DFT results

crystal  space group  system  method  remark  vacuum work function [eV]
NiAs-type chromium(II) telluride  -  (11-20)-oriented surface, 4.1 Å thick  GGA-PBEsol  -  4.34
Zr3Al  No. 221  (111)-oriented surface, 7.6 Å thick  LDA  -  4.25
MoSi2-type Ti2Zn  I4/mmm  (001) surface, 10.7 Å film  GGA-PBEsol  -  4.11
Zr6CN5  C2/m  (100) surface, 9.8 Å film  optB86b-vdW  -  2.93
CoNi2Si6  I4/mmm  (100) surface, 7.6 Å film  PW91  -  4.77
CoAgAl2  No. 123  (110)-oriented surface, 8.0 Å thick  LDA  -  4.95
TaWN2  No. 44  (100)-oriented surface, 7.3 Å thick  vdW-DF  -  4.32
hexagonal Laves phase Be2V  -  (10-10)-oriented surface, 3.8 Å thick  GGA-PBEsol  -  4.46
cobalt monoaluminide  -  slab model of the (110) surface, around 8 angstroms thick, outermost aluminum swapped out for iron  GGA-PBEsol  -  5.06
ZrNiGe2  No. 31  (100)-oriented surface, 7.9 Å thick  GGA-PBE  -  4.07
Mo2As2O  No. 166  (0001)-oriented surface, 6.3 Å thick  r²SCAN  -  4.84
LiCrRu2  No. 225  (110)-oriented surface, 8.2 Å thick  LDA  doubtful  3.97
TiNbC2  No. 166  (11-20)-oriented surface, 6.2 Å thick  LDA  -  4.25
LiAg2Ge  Fm-3m  (110) surface, 9.1 Å film  LDA  -  4.50
φ-AgIn2  I4/mcm  (101) surface, 10.8 Å film  PW91  -  4.10
Sc2Bi2As3I3  No. 12  2D sheet, 1 layer thick  LDA  -  5.28